Calculated properties

Formula, Symmetry, System, Functional, Remark, ²⁹Si HFC Axx (principal value of smallest magnitude) [MHz], ²⁹Si A-tensor principal component of second-largest magnitude [MHz], Silicon-29 hyperfine interaction along the principal axis of strongest coupling [MHz]
diamond cubic Si, Fd-3m, "C on Si's site next to interstitial Cr, charge 0, spin 2, about Cs symmetry, nucleus: Si with 1 C at 1.91 Å and 3 Si at 2.37 to 2.42 Å, 3.8 Å from the atom with the most spin", HSE06, the isotropic part lacks core polarization, -6.86, -7.09, -9.06